DFT results

[r2SCAN meta-GGA] GeNb3S6 (#193), neutral S vacancy, S-rich: unrelaxed formation energy = 3.73 eV, change of net moment = 0.0 μB